Calculated properties

| Formula | Space group | Method | Fractional change in magnetic moment per fractional change in volume | Modulus of hydrostatic compression [GPa] |
|---|---|---|---|---|
| Zr3Cu2Zn7 | R-3m, No. 166 | r2SCAN | 0.36 | 121 |
| TaMnRhPt | Pmmm, No. 47 | r2SCAN | 1.12 | 225 |
| YSc9Zr2 | P4/mmm, No. 123 | r2SCAN | 1.00 | 56.5 |
| BaMoO3 | C222_1, No. 20 | r2SCAN+U | 1.67 | 96.0 |